Relaxed structures from a DFT study of Pt on Zr's site in HfZrO4 (P-1)

They can include metastable forms and reference structures, such as a clean host or a free molecule. Learned potentials proposed many of the starting structures, and made any amorphous part.

A periodic cell (Hf12O48PtZr11), relaxed in r2SCAN with forces of up to 0.14 eV/Å left:
72
Lattice="-6.0065 5.1987 -5.2178 -6.0416 -5.2094 -5.2139 -3.3502 0.0228 10.493" pbc="T T T"
O -8.457 -0.888 -7.002
Pt -10.183 0.086 -6.978
Hf -7.351 -2.418 -6.28
Hf -7.42 2.751 -6.322
O -9.17 1.627 -6.044
O -10.918 -1.12 -5.37
O -6.278 -3.93 -5.058
O -6.254 1.261 -5.111
O -11.56 1.466 -4.866
O -8.136 3.424 -4.454
O -8.099 -1.754 -4.393
Hf -9.831 -2.784 -4.113
Hf -9.865 2.343 -4.109
Zr -12.043 -0.155 -3.674
Zr -6.93 -0.223 -3.682
O -8.646 0.875 -3.39
O -5.347 -1.377 -2.707
O -10.474 -1.349 -2.708
O -5.235 3.858 -2.725
O -5.82 1.396 -2.494
O -5.793 -3.931 -2.402
O -10.928 1.342 -2.392
O -7.628 -0.88 -1.77
O -2.534 -0.892 -1.796
O -7.639 4.3 -1.83
O -12.787 -0.877 -1.749
Zr -9.328 0.233 -1.466
Zr -4.246 0.242 -1.508
Zr -14.508 0.21 -1.445
Hf -6.432 2.866 -1.053
Hf -6.442 -2.414 -1.026
O -8.194 -3.474 -0.771
O -8.147 1.758 -0.756
O -3.051 1.757 -0.8
O -10.029 -1.276 -0.084
O -4.909 -1.224 -0.094
O -5.362 1.343 0.139
O -10.469 1.29 0.184
O -12.354 -1.709 0.847
O -7.28 -1.668 0.822
O -7.178 3.502 0.823
Hf -8.936 -2.82 1.123
Hf -8.9 2.412 1.132
Zr -11.093 -0.229 1.545
Zr -6.029 -0.209 1.543
Zr -0.931 -0.245 1.503
O -2.626 0.891 1.79
O -7.807 -4.319 1.864
O -12.84 0.927 1.851
O -7.741 0.914 1.854
O -9.568 -1.359 2.544
O -4.458 -1.359 2.519
O -9.575 3.843 2.549
O -10.096 -3.85 2.801
O -10.058 1.349 2.774
O -4.92 1.367 2.755
O -6.755 -0.88 3.462
Zr -3.354 0.233 3.723
Zr -8.477 0.232 3.758
Hf -5.578 -2.379 4.181
Hf -5.558 2.841 4.155
O -7.297 -3.47 4.499
O -7.268 1.743 4.463
O -4.005 -1.263 5.14
O -9.125 -1.274 5.171
O -9.165 3.915 5.158
O -4.477 1.293 5.376
O -6.331 -1.724 6.074
Hf -8.017 2.392 6.33
Hf -8.058 -2.771 6.377
Zr -5.13 -0.207 6.789
O -6.868 0.887 7.059

A periodic cell (Hf12O48PtZr11, charge +2), relaxed in r2SCAN with forces of up to 0.31 eV/Å left:
72
Lattice="-6.0065 5.1987 -5.2178 -6.0416 -5.2094 -5.2139 -3.3502 0.0228 10.493" pbc="T T T"
O -8.643 -0.84 -6.964
Pt -10.273 0.194 -6.799
Hf -7.368 -2.434 -6.274
Hf -7.35 2.782 -6.331
O -9.095 1.66 -6.004
O -10.903 -1.202 -5.341
O -11.342 1.22 -5.204
O -6.296 -3.903 -5.078
O -6.241 1.28 -5.117
O -8.114 -1.72 -4.422
O -8.121 3.433 -4.445
Hf -9.819 -2.813 -4.104
Hf -9.818 2.386 -4.121
Zr -6.93 -0.187 -3.704
Zr -12.059 -0.232 -3.643
O -8.645 0.899 -3.39
O -10.467 -1.36 -2.698
O -5.374 -1.356 -2.721
O -5.237 3.934 -2.654
O -5.814 -3.899 -2.454
O -10.986 1.368 -2.509
O -5.812 1.419 -2.505
O -12.776 -0.898 -1.752
O -7.652 -0.857 -1.777
O -2.523 -0.9 -1.797
O -7.634 4.296 -1.819
Zr -9.372 0.237 -1.499
Zr -4.233 0.228 -1.513
Zr -14.494 0.213 -1.449
Hf -6.503 -2.35 -1.067
Hf -6.464 2.822 -1.061
O -8.193 -3.466 -0.764
O -8.178 1.748 -0.771
O -3.034 1.727 -0.783
O -10.017 -1.267 -0.07
O -4.918 -1.273 -0.102
O -10.506 1.284 0.148
O -5.354 1.316 0.136
O -7.202 -1.764 0.838
O -7.171 3.455 0.833
O -12.358 -1.673 0.876
Hf -8.946 -2.823 1.135
Hf -8.915 2.397 1.12
Zr -11.11 -0.19 1.544
Zr -0.93 -0.236 1.509
Zr -6.015 -0.208 1.55
O -7.761 -4.317 1.849
O -7.76 0.873 1.834
O -2.6 0.908 1.817
O -12.893 0.951 1.998
O -4.44 -1.345 2.521
O -9.674 -1.346 2.565
O -9.552 3.841 2.555
O -10.063 -3.85 2.798
O -10.067 1.355 2.76
O -4.919 1.359 2.762
O -6.771 -0.896 3.454
Zr -3.346 0.224 3.738
Zr -8.464 0.243 3.756
Hf -5.58 -2.373 4.167
Hf -5.537 2.824 4.176
O -7.271 -3.507 4.535
O -7.256 1.746 4.487
O -4.009 -1.274 5.147
O -9.136 -1.267 5.154
O -9.141 3.935 5.182
O -4.468 1.295 5.388
O -6.336 -1.723 6.067
Hf -8.068 -2.735 6.347
Hf -8 2.409 6.348
Zr -5.127 -0.21 6.794
O -6.854 0.9 7.074

A periodic cell (Hf12O48PtZr11, charge +2, atomic moments summing to 1.8 μB), relaxed in r2SCAN with forces of up to 0.19 eV/Å left:
72
Lattice="-6.0065 5.1987 -5.2178 -6.0416 -5.2094 -5.2139 -3.3502 0.0228 10.493" pbc="T T T"
O -8.538 -0.938 -7.04
Pt -10.173 0.089 -6.989
Hf -7.338 -2.465 -6.277
Hf -7.36 2.775 -6.346
O -9.22 1.564 -6.068
O -10.913 -1.086 -5.402
O -6.277 -3.934 -5.06
O -6.266 1.254 -5.133
O -11.552 1.477 -4.871
O -8.149 3.416 -4.49
O -8.111 -1.733 -4.429
Hf -9.818 -2.797 -4.115
Hf -9.886 2.371 -4.075
Zr -12.036 -0.155 -3.679
Zr -6.928 -0.218 -3.695
O -8.648 0.889 -3.42
O -10.471 -1.353 -2.728
O -5.36 -1.387 -2.712
O -5.209 3.881 -2.727
O -5.811 1.401 -2.513
O -5.755 -3.948 -2.386
O -10.933 1.344 -2.405
O -12.78 -0.889 -1.755
O -7.638 -0.884 -1.782
O -2.552 -0.945 -1.819
O -7.635 4.283 -1.847
Zr -9.336 0.224 -1.488
Zr -4.245 0.229 -1.518
Zr -14.493 0.2 -1.449
Hf -6.429 2.847 -1.064
Hf -6.451 -2.407 -1.027
O -8.184 -3.484 -0.765
O -3.033 1.726 -0.799
O -8.143 1.75 -0.772
O -10.023 -1.286 -0.1
O -4.907 -1.226 -0.093
O -5.354 1.352 0.128
O -10.461 1.283 0.163
O -12.352 -1.714 0.838
O -7.281 -1.668 0.818
O -7.167 3.496 0.814
Hf -8.947 -2.834 1.123
Hf -8.898 2.413 1.113
Zr -0.951 -0.26 1.488
Zr -11.068 -0.234 1.501
Zr -6.016 -0.192 1.54
O -12.838 0.908 1.836
O -7.747 0.909 1.845
O -2.607 0.903 1.799
O -7.796 -4.317 1.865
O -9.607 -1.375 2.547
O -4.457 -1.352 2.527
O -9.565 3.822 2.552
O -4.914 1.353 2.748
O -10.091 -3.879 2.798
O -10.089 1.322 2.766
O -6.769 -0.902 3.443
Zr -8.485 0.214 3.748
Zr -3.348 0.226 3.729
Hf -5.549 2.823 4.139
Hf -5.574 -2.383 4.178
O -7.268 1.729 4.45
O -7.286 -3.486 4.5
O -4.001 -1.269 5.143
O -9.126 -1.287 5.162
O -9.165 3.907 5.152
O -4.474 1.29 5.37
O -6.335 -1.73 6.063
Hf -8.008 2.378 6.314
Hf -8.061 -2.756 6.363
Zr -5.124 -0.213 6.783
O -6.858 0.88 7.05

A periodic cell (Hf12O48PtZr11, charge -2), relaxed in r2SCAN with forces of up to 0.18 eV/Å left:
72
Lattice="-6.0065 5.1987 -5.2178 -6.0416 -5.2094 -5.2139 -3.3502 0.0228 10.493" pbc="T T T"
O -8.443 -0.785 -6.867
Hf -7.344 -2.398 -6.287
Hf -7.311 2.857 -6.299
O -9.075 1.934 -6.104
Pt -9.959 0.175 -5.935
O -10.98 -1.438 -5.275
O -6.27 -3.945 -5.173
O -11.446 1.287 -5.052
O -6.261 1.276 -5.095
O -8.07 3.497 -4.407
O -8.072 -1.807 -4.341
Hf -9.822 -2.854 -4.097
Hf -9.75 2.396 -4.136
Zr -12.038 -0.253 -3.67
Zr -6.902 -0.244 -3.666
O -8.545 0.953 -3.324
O -5.46 3.693 -2.779
O -10.436 -1.366 -2.684
O -5.274 -1.34 -2.696
O -6.055 -3.719 -2.64
O -10.923 1.329 -2.453
O -5.81 1.272 -2.447
O -7.626 -0.898 -1.757
O -2.445 -0.805 -1.782
O -12.745 -0.856 -1.738
O -7.643 4.329 -1.743
Zr -14.497 0.25 -1.485
Zr -9.359 0.215 -1.46
Zr -4.227 0.204 -1.482
Hf -6.435 -2.441 -1.113
Hf -6.454 2.811 -1.106
O -8.22 -3.446 -0.789
O -3.047 1.768 -0.81
O -8.168 1.723 -0.749
O -10.04 -1.272 -0.057
O -4.899 -1.289 -0.088
O -5.359 1.236 0.147
O -10.499 1.284 0.16
O -7.221 -1.757 0.849
O -7.22 3.459 0.848
O -12.338 -1.784 0.899
Hf -8.952 -2.794 1.121
Hf -8.927 2.383 1.123
Zr -6.031 -0.244 1.535
Zr -11.28 -0.162 1.628
Zr -0.805 -0.192 1.575
O -12.919 0.872 1.645
O -7.772 -4.337 1.803
O -2.672 0.804 1.79
O -7.767 0.859 1.825
O -4.451 -1.378 2.516
O -9.541 3.874 2.52
O -9.584 -1.348 2.565
O -10.077 -3.822 2.744
O -10.05 1.397 2.779
O -4.946 1.366 2.764
O -6.734 -0.845 3.478
Zr -3.341 0.226 3.723
Zr -8.492 0.227 3.75
Hf -5.582 -2.39 4.172
Hf -5.558 2.823 4.192
O -7.333 -3.389 4.379
O -7.291 1.76 4.436
O -4.004 -1.272 5.131
O -9.075 3.958 5.136
O -9.13 -1.253 5.18
O -4.482 1.284 5.363
O -6.321 -1.728 6.074
Hf -8.071 -2.833 6.382
Hf -8.047 2.39 6.371
Zr -5.144 -0.209 6.768
O -6.87 0.877 7.062

A periodic cell (Hf12O48PtZr11, charge -4), relaxed in r2SCAN with forces of up to 0.21 eV/Å left:
72
Lattice="-6.0065 5.1987 -5.2178 -6.0416 -5.2094 -5.2139 -3.3502 0.0228 10.493" pbc="T T T"
Pt -9.562 1.15 -7.464
O -8.417 -1.005 -7.063
Hf -7.352 -2.416 -6.312
Hf -7.364 2.801 -6.261
O -8.94 1.716 -5.721
O -6.311 -3.982 -5.201
O -10.987 -1.385 -5.173
O -6.233 1.247 -5.048
O -11.471 1.392 -4.921
O -8.099 -1.767 -4.368
O -8.083 3.493 -4.336
Hf -9.844 -2.793 -4.122
Hf -9.815 2.357 -4.035
Zr -11.994 -0.217 -3.705
Zr -6.92 -0.246 -3.64
O -8.614 0.875 -3.284
O -5.446 3.713 -2.762
O -6.192 -3.683 -2.672
O -5.313 -1.308 -2.697
O -10.416 -1.345 -2.642
O -10.922 1.333 -2.381
O -5.813 1.305 -2.43
O -2.473 -0.851 -1.765
O -7.608 -0.893 -1.703
O -12.725 -0.835 -1.708
O -7.626 4.36 -1.71
Zr -14.473 0.236 -1.45
Zr -4.241 0.199 -1.481
Zr -9.333 0.213 -1.399
Hf -6.396 -2.476 -1.069
Hf -6.396 2.874 -1.048
O -8.201 -3.441 -0.766
O -3.057 1.737 -0.797
O -8.154 1.758 -0.742
O -10.026 -1.288 -0.051
O -4.851 -1.292 -0.075
O -5.37 1.234 0.137
O -10.499 1.297 0.209
O -12.29 -1.891 0.888
O -7.211 -1.729 0.87
O -7.248 3.499 0.873
Hf -8.921 -2.812 1.139
O -13.237 0.544 1.137
Hf -8.914 2.395 1.15
Zr -6.014 -0.226 1.537
Zr -11.284 -0.254 1.624
Zr -0.816 -0.205 1.559
O -7.794 -4.373 1.808
O -2.699 0.813 1.794
O -7.718 0.874 1.809
O -9.451 -1.356 2.539
O -9.557 3.886 2.527
O -4.449 -1.362 2.559
O -10.096 -3.837 2.732
O -9.919 1.394 2.826
O -4.948 1.391 2.752
O -6.677 -0.782 3.493
Zr -3.327 0.242 3.72
Zr -8.467 0.218 3.757
O -7.401 -3.263 4.248
Hf -5.586 -2.372 4.182
Hf -5.55 2.82 4.184
O -7.291 1.769 4.431
O -9.106 3.901 5.128
O -9.16 -1.254 5.184
O -4.002 -1.266 5.151
O -4.468 1.27 5.354
O -6.341 -1.724 6.043
Hf -8.103 -2.808 6.322
Hf -8.051 2.393 6.387
Zr -5.133 -0.216 6.779
O -6.881 0.847 7.061

A periodic cell (Hf12O48PtZr11, charge -3, atomic moments summing to 0.9 μB), relaxed in r2SCAN with forces of up to 0.14 eV/Å left:
72
Lattice="-6.0065 5.1987 -5.2178 -6.0416 -5.2094 -5.2139 -3.3502 0.0228 10.493" pbc="T T T"
O -8.376 -0.877 -6.968
Hf -7.32 -2.412 -6.297
Hf -7.326 2.85 -6.285
O -9.068 1.925 -6.082
Pt -9.941 0.121 -5.821
O -6.247 -3.97 -5.168
O -11.014 -1.493 -5.218
O -6.256 1.267 -5.092
O -8.071 3.496 -4.401
O -8.043 -1.832 -4.331
Hf -9.776 2.354 -4.165
Hf -9.813 -2.849 -4.09
Zr -12.003 -0.215 -3.709
Zr -6.908 -0.244 -3.659
Zr -6.812 4.994 -3.643
O -8.516 0.98 -3.285
O -5.456 3.69 -2.769
O -10.412 -1.363 -2.67
O -5.268 -1.34 -2.698
O -6.048 -3.726 -2.636
O -10.913 1.31 -2.428
O -5.803 1.273 -2.442
O -12.734 -0.852 -1.755
O -7.627 -0.886 -1.761
O -2.448 -0.807 -1.781
O -7.643 4.33 -1.74
Zr -14.482 0.239 -1.491
Zr -4.227 0.208 -1.475
Zr -9.355 0.215 -1.449
Hf -6.437 -2.44 -1.108
Hf -6.462 2.809 -1.092
O -8.243 -3.43 -0.809
O -3.038 1.763 -0.8
O -8.155 1.715 -0.725
O -10.06 -1.269 -0.051
O -4.889 -1.27 -0.093
O -5.359 1.225 0.15
O -10.484 1.295 0.167
O -5.628 -3.733 0.282
O -7.274 -1.673 0.823
O -7.252 3.498 0.838
O -12.35 -1.788 0.879
Hf -8.942 -2.793 1.115
Hf -8.919 2.387 1.135
Zr -6.027 -0.247 1.536
Zr -11.273 -0.188 1.634
O -12.91 0.864 1.627
O -7.792 -4.335 1.807
O -2.673 0.791 1.79
O -7.742 0.893 1.85
O -4.46 -1.392 2.518
O -9.547 3.872 2.528
O -9.489 -1.362 2.554
O -10.086 -3.83 2.746
O -10.047 1.388 2.789
O -4.941 1.37 2.762
O -6.717 -0.838 3.491
Zr -8.486 0.218 3.749
Zr -3.345 0.224 3.72
Hf -5.571 -2.396 4.174
Hf -5.56 2.828 4.183
O -7.33 -3.385 4.373
O -7.291 1.761 4.436
O -4.004 -1.267 5.134
O -9.068 3.945 5.14
O -9.12 -1.261 5.182
O -4.489 1.283 5.364
O -6.315 -1.736 6.081
Hf -8.069 -2.841 6.389
Hf -8.048 2.387 6.372
Zr -5.142 -0.209 6.769
O -6.868 0.875 7.058

A periodic cell (Hf12O48PtZr11, charge -1, atomic moments summing to 1 μB), relaxed in r2SCAN with forces of up to 0.15 eV/Å left:
72
Lattice="-6.0065 5.1987 -5.2178 -6.0416 -5.2094 -5.2139 -3.3502 0.0228 10.493" pbc="T T T"
O -8.429 -0.891 -6.993
Pt -10.181 0.062 -6.98
Hf -7.342 -2.414 -6.276
Hf -7.401 2.785 -6.299
O -9.098 1.781 -5.984
O -10.933 -1.174 -5.369
O -6.268 -3.927 -5.066
O -6.255 1.261 -5.1
O -11.539 1.46 -4.869
O -8.102 -1.756 -4.393
O -8.116 3.484 -4.414
Hf -9.841 -2.781 -4.119
Hf -9.824 2.355 -4.127
Zr -12.034 -0.164 -3.693
Zr -6.92 -0.239 -3.667
O -8.631 0.875 -3.381
O -5.436 3.704 -2.795
O -5.331 -1.401 -2.697
O -10.467 -1.344 -2.708
O -5.827 1.295 -2.463
O -5.816 -3.934 -2.419
O -10.924 1.339 -2.391
O -12.779 -0.869 -1.757
O -7.637 -0.908 -1.77
O -2.504 -0.859 -1.801
O -7.665 4.322 -1.782
Zr -14.506 0.216 -1.456
Zr -9.336 0.225 -1.467
Zr -4.238 0.233 -1.497
Hf -6.446 2.851 -1.075
Hf -6.427 -2.433 -1.031
O -8.195 -3.466 -0.765
O -8.156 1.747 -0.759
O -3.047 1.76 -0.802
O -10.042 -1.275 -0.077
O -4.909 -1.222 -0.092
O -5.363 1.331 0.142
O -10.474 1.289 0.185
O -7.272 -1.673 0.821
O -7.189 3.498 0.823
O -12.371 -1.713 0.853
Hf -8.933 -2.815 1.122
Hf -8.906 2.413 1.132
Zr -6.028 -0.21 1.54
Zr -0.908 -0.234 1.526
Zr -11.116 -0.229 1.561
O -7.796 -4.315 1.85
O -12.823 0.941 1.84
O -7.747 0.908 1.844
O -2.637 0.906 1.807
O -9.547 -1.352 2.543
O -4.463 -1.351 2.518
O -9.559 3.864 2.522
O -10.088 -3.837 2.791
O -10.05 1.366 2.78
O -4.942 1.38 2.755
O -6.757 -0.877 3.461
Zr -3.358 0.243 3.72
Zr -8.483 0.232 3.751
Hf -5.576 -2.379 4.174
Hf -5.57 2.843 4.158
O -7.276 1.746 4.444
O -7.297 -3.462 4.484
O -4.012 -1.264 5.134
O -9.136 3.939 5.133
O -9.12 -1.269 5.179
O -4.48 1.299 5.374
O -6.332 -1.718 6.069
Hf -8.042 2.373 6.334
Hf -8.051 -2.789 6.385
Zr -5.131 -0.205 6.781
O -6.868 0.888 7.058

A periodic cell (Hf12O48PtZr11, charge +1, atomic moments summing to 0.9 μB), relaxed in r2SCAN with forces of up to 0.26 eV/Å left:
72
Lattice="-6.0065 5.1987 -5.2178 -6.0416 -5.2094 -5.2139 -3.3502 0.0228 10.493" pbc="T T T"
O -8.529 -0.935 -7.032
Pt -10.17 0.097 -6.977
Hf -7.338 -2.451 -6.267
Hf -7.362 2.782 -6.333
O -9.212 1.579 -6.061
O -10.916 -1.101 -5.383
O -6.265 1.262 -5.119
O -6.278 -3.928 -5.049
O -11.554 1.474 -4.86
O -8.148 3.419 -4.478
O -8.108 -1.735 -4.416
Hf -9.827 -2.787 -4.11
Hf -9.89 2.368 -4.071
Zr -6.931 -0.219 -3.684
Zr -12.041 -0.15 -3.674
O -8.653 0.886 -3.413
O -5.355 -1.383 -2.704
O -10.473 -1.348 -2.716
O -5.215 3.883 -2.718
O -5.813 1.407 -2.5
O -5.764 -3.942 -2.379
O -10.928 1.352 -2.389
O -7.633 -0.878 -1.779
O -2.549 -0.931 -1.806
O -7.639 4.292 -1.842
O -12.78 -0.877 -1.744
Zr -9.33 0.233 -1.475
Zr -4.248 0.237 -1.508
Zr -14.489 0.214 -1.441
Hf -6.434 2.862 -1.051
Hf -6.453 -2.406 -1.012
O -8.189 -3.477 -0.761
O -3.036 1.736 -0.793
O -8.145 1.757 -0.761
O -10.027 -1.274 -0.091
O -4.906 -1.225 -0.087
O -5.358 1.35 0.137
O -10.464 1.294 0.179
O -7.286 -1.658 0.82
O -7.172 3.506 0.819
O -12.348 -1.71 0.852
Hf -8.938 -2.821 1.129
Hf -8.892 2.415 1.124
Zr -0.952 -0.255 1.5
Zr -11.076 -0.222 1.519
Zr -6.033 -0.197 1.546
O -12.838 0.921 1.841
O -2.615 0.905 1.801
O -7.802 -4.314 1.872
O -7.749 0.917 1.858
O -4.46 -1.348 2.53
O -9.6 -1.364 2.556
O -9.567 3.832 2.561
O -10.093 -3.867 2.81
O -10.081 1.336 2.781
O -4.915 1.364 2.758
O -6.762 -0.881 3.457
Zr -3.351 0.236 3.733
Zr -8.476 0.229 3.758
Hf -5.579 -2.372 4.186
Hf -5.553 2.835 4.151
O -7.293 -3.467 4.505
O -7.269 1.743 4.469
O -4.001 -1.259 5.148
O -9.128 -1.275 5.17
O -9.164 3.915 5.161
O -4.475 1.297 5.382
O -6.331 -1.72 6.072
Hf -8.006 2.386 6.329
Hf -8.054 -2.757 6.372
Zr -5.125 -0.208 6.79
O -6.862 0.885 7.065

A periodic cell (Hf12O48PtZr11, charge -1, atomic moments summing to 0.9 μB), relaxed in r2SCAN with forces of up to 0.11 eV/Å left:
72
Lattice="-6.0065 5.1987 -5.2178 -6.0416 -5.2094 -5.2139 -3.3502 0.0228 10.493" pbc="T T T"
O -8.439 -0.858 -6.97
Pt -10.169 0.156 -7.003
Hf -7.365 -2.405 -6.272
Hf -7.406 2.767 -6.297
O -9.149 1.701 -6.057
O -10.965 -1.324 -5.18
O -6.279 -3.936 -5.071
O -6.256 1.261 -5.092
O -11.544 1.409 -4.878
O -8.093 -1.777 -4.359
O -8.114 3.419 -4.418
Hf -9.853 -2.787 -4.091
Hf -9.854 2.328 -4.118
Zr -12.03 -0.203 -3.651
Zr -6.922 -0.235 -3.665
O -8.646 0.853 -3.387
O -5.331 -1.378 -2.699
O -5.248 3.836 -2.685
O -10.446 -1.363 -2.628
O -5.82 1.378 -2.471
O -5.804 -3.904 -2.437
O -10.926 1.333 -2.396
O -2.518 -0.876 -1.78
O -7.621 4.303 -1.786
O -12.775 -0.868 -1.711
O -7.612 -0.887 -1.743
Zr -4.245 0.227 -1.489
Zr -14.508 0.222 -1.445
Zr -9.331 0.223 -1.449
Hf -6.429 -2.435 -1.022
Hf -6.419 2.854 -1.01
O -8.198 -3.466 -0.766
O -3.062 1.76 -0.791
O -8.137 1.74 -0.744
O -4.899 -1.262 -0.085
O -10.026 -1.273 -0.043
O -10.466 1.293 0.165
O -5.367 1.271 0.153
O -7.258 -1.704 0.847
O -7.246 3.507 0.849
O -12.336 -1.761 0.886
Hf -8.936 -2.822 1.15
Hf -8.92 2.402 1.137
Zr -0.901 -0.244 1.536
Zr -11.127 -0.22 1.56
Zr -6.029 -0.224 1.552
O -12.809 0.934 1.567
O -7.817 -4.355 1.847
O -2.624 0.853 1.804
O -7.752 0.899 1.854
O -4.455 -1.376 2.522
O -9.546 -1.366 2.568
O -9.578 3.844 2.562
O -10.106 -3.845 2.803
O -10.065 1.356 2.783
O -4.922 1.364 2.769
O -6.735 -0.844 3.479
Zr -3.336 0.225 3.73
Zr -8.482 0.231 3.762
Hf -5.577 -2.378 4.172
Hf -5.553 2.828 4.191
O -7.352 -3.379 4.391
O -7.28 1.752 4.472
O -4.004 -1.263 5.144
O -9.137 -1.26 5.182
O -9.142 3.925 5.179
O -4.472 1.29 5.385
O -6.334 -1.697 6.058
Hf -8.055 -2.77 6.35
Hf -8.028 2.392 6.362
Zr -5.131 -0.207 6.795
O -6.875 0.878 7.073

A periodic cell (Hf12O48PtZr11, charge -4), relaxed in r2SCAN with forces of up to 0.12 eV/Å left:
72
Lattice="-6.0065 5.1987 -5.2178 -6.0416 -5.2094 -5.2139 -3.3502 0.0228 10.493" pbc="T T T"
O -8.479 -0.931 -7.124
Pt -10.218 1.293 -6.989
Hf -7.376 -2.361 -6.354
Hf -7.325 2.815 -6.279
O -8.734 1.506 -5.725
O -6.34 -3.945 -5.19
O -11.009 -1.373 -5.169
O -6.198 1.244 -5.06
O -11.535 1.398 -4.828
O -8.132 -1.726 -4.417
O -8.141 3.52 -4.417
Hf -9.849 -2.782 -4.132
Hf -9.799 2.319 -4.093
Zr -12.033 -0.237 -3.669
Zr -6.932 -0.239 -3.659
Zr -6.847 4.955 -3.703
O -8.601 0.918 -3.249
O -5.464 3.696 -2.782
O -6.054 -3.779 -2.674
O -5.353 -1.299 -2.722
O -10.415 -1.357 -2.634
O -10.919 1.32 -2.37
O -5.814 1.298 -2.426
O -2.505 -0.901 -1.787
O -7.645 4.326 -1.758
O -12.718 -0.856 -1.708
O -7.635 -0.914 -1.732
Zr -4.25 0.195 -1.494
Zr -9.354 0.216 -1.386
Zr -14.404 0.28 -1.369
Hf -6.398 -2.432 -1.044
Hf -6.409 2.865 -1.048
O -3.074 1.751 -0.827
O -8.181 -3.459 -0.75
O -8.147 1.731 -0.714
O -4.875 -1.262 -0.063
O -10.071 -1.254 -0.01
O -5.373 1.246 0.149
O -10.517 1.327 0.188
O -13.24 0.505 0.79
O -12.297 -1.916 0.902
O -7.232 -1.7 0.868
O -7.278 3.509 0.853
Hf -8.943 2.389 1.149
Hf -8.941 -2.798 1.176
Zr -6.019 -0.213 1.559
Zr -11.509 -0.146 1.588
O -7.816 -4.368 1.847
O -7.751 0.89 1.837
O -2.647 0.865 1.803
O -4.444 -1.385 2.53
O -9.442 -1.37 2.593
O -9.548 3.872 2.551
O -10.124 -3.839 2.748
O -10.064 1.376 2.785
O -4.926 1.383 2.751
O -6.65 -0.716 3.532
Zr -8.5 0.213 3.742
Zr -3.316 0.252 3.721
O -7.437 -3.131 4.167
Hf -5.575 -2.362 4.158
Hf -5.544 2.803 4.201
O -7.308 1.79 4.413
O -4.002 -1.245 5.147
O -9.126 3.9 5.142
O -9.162 -1.258 5.197
O -4.46 1.283 5.363
O -6.292 -1.81 6.1
Hf -8.068 -2.824 6.302
Hf -8.039 2.367 6.385
Zr -5.106 -0.216 6.794
O -6.883 0.812 7.044

A periodic cell (Hf12O48PtZr11, charge +1, atomic moments summing to 0.9 μB), relaxed in r2SCAN with forces of up to 0.21 eV/Å left:
72
Lattice="-6.0065 5.1987 -5.2178 -6.0416 -5.2094 -5.2139 -3.3502 0.0228 10.493" pbc="T T T"
O -8.543 -0.876 -6.99
Pt -10.212 0.127 -6.915
Hf -7.354 -2.435 -6.278
Hf -7.395 2.765 -6.325
O -9.152 1.642 -6.029
O -10.916 -1.14 -5.359
O -6.287 -3.92 -5.067
O -6.249 1.266 -5.115
O -11.499 1.386 -4.968
O -8.131 3.424 -4.452
O -8.108 -1.735 -4.413
Hf -9.828 -2.795 -4.11
Hf -9.85 2.362 -4.107
Zr -12.046 -0.191 -3.662
Zr -6.928 -0.209 -3.69
O -8.647 0.885 -3.394
O -10.471 -1.352 -2.705
O -5.36 -1.371 -2.712
O -5.23 3.889 -2.695
O -5.818 1.406 -2.5
O -5.793 -3.928 -2.42
O -10.952 1.356 -2.431
O -7.638 -0.872 -1.773
O -2.53 -0.895 -1.796
O -7.637 4.298 -1.828
O -12.782 -0.887 -1.747
Zr -9.344 0.237 -1.482
Zr -4.242 0.237 -1.511
Zr -14.501 0.207 -1.446
Hf -6.443 2.848 -1.055
Hf -6.462 -2.391 -1.045
O -8.194 -3.47 -0.771
O -3.045 1.747 -0.796
O -8.159 1.755 -0.764
O -10.02 -1.272 -0.08
O -4.911 -1.238 -0.098
O -5.359 1.336 0.137
O -10.482 1.29 0.169
O -7.24 -1.715 0.829
O -7.176 3.484 0.829
O -12.352 -1.692 0.862
Hf -8.938 -2.825 1.128
Hf -8.905 2.408 1.127
Zr -11.087 -0.209 1.536
Zr -6.019 -0.204 1.545
Zr -0.936 -0.244 1.502
O -7.751 0.894 1.843
O -2.617 0.9 1.797
O -7.787 -4.317 1.862
O -12.85 0.94 1.912
O -4.451 -1.351 2.519
O -9.616 -1.356 2.553
O -9.568 3.839 2.551
O -10.082 -3.854 2.8
O -10.063 1.347 2.77
O -4.92 1.365 2.759
O -6.763 -0.889 3.454
Zr -3.35 0.23 3.729
Zr -8.469 0.236 3.757
Hf -5.581 -2.375 4.177
Hf -5.548 2.835 4.166
O -7.287 -3.487 4.516
O -7.26 1.743 4.475
O -4.007 -1.267 5.143
O -9.13 -1.274 5.162
O -9.157 3.921 5.168
O -4.47 1.294 5.383
O -6.335 -1.722 6.07
Hf -8.01 2.4 6.336
Hf -8.061 -2.757 6.363
Zr -5.131 -0.209 6.791
O -6.863 0.893 7.065
